Simulation summary

Formula, Case, Method, Remark, Dissociation energy at 0 K [eV]
the gas-phase dissociation IrO2(OH)⁻ → IrO(OH) + O⁻, -, ωB97M-V//ωB97X-D3(BJ), not checked against measurements, 5.17
fragmentation pathway [BrCN]⁺ → CBr + [N]⁺ (gas phase), parent molecule: cyanogen bromide, ωB97M-V//ωB97X-D3(BJ), not checked against measurements, 10.98
gas-phase dissociation PCl2(NHMe)⁺ → PCl2⁺ + NHMe, -, ωB97M-V//ωB97X-D3(BJ), not checked against measurements, 2.99
the gas-phase dissociation SeS2⁺ (rearranged) → SeS⁺ + S, -, ωB97M-V//ωB97X-D3(BJ), not checked against measurements, 2.93
gas-phase dissociation SiCl2(NCMe)⁺ → SiCl(NCMe)⁺ + Cl, NCMe: acetonitrile, ωB97M-V//ωB97X-D3(BJ), not checked against measurements, 2.62
the gas-phase dissociation Ni(CO)(PF3)⁻ → Ni(CO) + PF3⁻, -, ωB97M-V//ωB97X-D3(BJ), not checked against measurements; the double hybrid and the other functionals disagree, 2.53
"anion dissociation (SnClBr⁻ → SnBr⁻ + Cl, gas phase)", -, ωB97M-V//ωB97X-D3(BJ), not checked against measurements, 4.17
gas-phase dissociation Ru(allyl)Br(CO)3⁺ → Ru(allyl)(CO)3 + Br⁺, -, ωB97M-V//ωB97X-D3(BJ), not checked against measurements, 6.38
gas-phase dissociation NCl2Br⁻ (much stretched) → NCl2 + Br⁻, -, ωB97M-V//ωB97X-D3(BJ), not checked against measurements, 0.23
gas-phase dissociation MoCp2H⁻ → MoCpH + Cp⁻, -, ωB97M-V//ωB97X-D3(BJ), not checked against measurements; a ground state's spin is unsure, 3.73
gas-phase dissociation As(OEt)3⁺ → As(OEt)2 + OEt⁺ (rearranged), -, ωB97M-V//ωB97X-D3(BJ), not checked against measurements, 0.81
fragmentation pathway [IrO(OH)₂]⁺ → Ir(OH)₂ + [O]⁺ (gas phase), -, ωB97M-V//ωB97X-D3(BJ), "not checked against measurements; includes a large, rough spin-orbit shift; a ground state's spin is unsure; spin-contaminated", 9.05
gas-phase dissociation Zr(MeCp)2Me⁺ → Zr(MeCp)Me⁺ + MeCp, -, ωB97M-V//ωB97X-D3(BJ), not checked against measurements, 4.79
gas-phase dissociation Ti(SiH3)(OMe)3⁻ → Ti(SiH3)(OMe)2 + OCH3⁻, -, ωB97M-V//ωB97X-D3(BJ), not checked against measurements, 3.74
gas-phase dissociation MoOCl(OtBu)⁻ → MoOCl⁻ + OtBu, -, ωB97M-V//ωB97X-D3(BJ), not checked against measurements; a ground state's spin is unsure, 4.31
gas-phase dissociation MoO2(Me-amd)2⁺ → MoO(Me-amd)2⁺ + O, "Me-amd: N,N'-dimethylacetamidinato", ωB97M-V//ωB97X-D3(BJ), not checked against measurements, 3.16
the gas-phase dissociation WH2Cl3⁺ → WHCl3⁺ + H, -, ωB97M-V//ωB97X-D3(BJ), not checked against measurements, 2.11
"anion dissociation (YI₃⁻ → YI₂⁻ + I, gas phase)", -, ωB97M-V//ωB97X-D3(BJ), not checked against measurements, 3.86
the gas-phase dissociation Ge(NH2)⁺ → Ge⁺ + NH2, -, ωB97M-V//ωB97X-D3(BJ), not checked against measurements, 4.53
fragmentation pathway [MoFCl₄]⁺ → MoFCl₃ + [Cl]⁺ (gas phase), -, ωB97M-V//ωB97X-D3(BJ), not checked against measurements, 5.37
dissociation of gas-phase CCl₂I⁺ into CClI⁺ and Cl, -, ωB97M-V//ωB97X-D3(BJ), not checked against measurements, 3.84
loss of SiH₃⁺ from gaseous Sb(SiH₃)₂⁺ to leave neutral Sb(SiH₃), -, ωB97M-V//ωB97X-D3(BJ), not checked against measurements, 2.40
the gas-phase dissociation Si(allyl)F3⁺ → SiF3⁺ + allyl, -, ωB97M-V//ωB97X-D3(BJ), not checked against measurements, 3.21
loss of NH₃⁺ from gaseous HfF₂(NH₃)⁺ to leave neutral HfF₂, -, ωB97M-V//ωB97X-D3(BJ), not checked against measurements; the spin-orbit correction may lower a closed shell slightly too much, 4.94